Computed values

With r2SCAN+rVV10, we obtain for tetrakis(ethylmethylamido)hafnium adsorbed on a full inhibitor layer of butanal (bound by butanal → C4H7O* + ½ H2; 3.8 per nm²), less one molecule per cell, on bare Ru(0001) (1.57 nm² cell) a d(H_ads–Ru_surf), shortest of 2.32 Å, a height of the precursor Hf atom above the topmost heavy atom of the undisturbed layer of 1.8 Å and a total Bader charge of the adsorbed molecule of 0.04 e.